Calculations on a single germanium vacancy near the boundary between SiO2 and (001) Si0.5Ge0.5 pseudomorphically strained to silicon (3.3 Å into the Si0.5Ge0.5 from interface 2, at a site bonded to 2 Ge + 2 Si) with TASK (remark: one site in one model; one charge is only metastable; a nearby site is lower; a lower state of another sort isn't counted; not converged with the cell's size; the same calculation in HSE06 missed its lab check) yield a 0/-1 CTL relative to the Si0.5Ge0.5 VBM of -0.11 eV.